First-principles data

formula	space group	method	G_Hill [GPa]	Hill-averaged Young's modulus [GPa]	c11 [GPa]	c12 [GPa]	c13 [GPa]	c33 [GPa]
Zn2Hg2SSe3	No. 156	Stillinger-Weber (force field)	25.30	67.11	105.0	49.68	43.01	99.27
CaMg2Au2	No. 139	MACE-MPA-0 (machine-learned potential)	13.99	38.32	54.23	44.46	40.44	89.49